First-principles data

formula & case & method & remark & free energy of the product complex with respect to the isolated reactants at 25 °C [kJ/mol] \\
\hline
reaction SiF₃-Si(SiH₃)₃ + OH⁻ (Si-Si cleavage, aqueous, Si cluster model) & microsolvated by 3 extra waters, 1 mol/L etchant, associative route & ωB97M-V/C-PCM//B3LYP-D4 & this method missed its lab check & -168.3 \\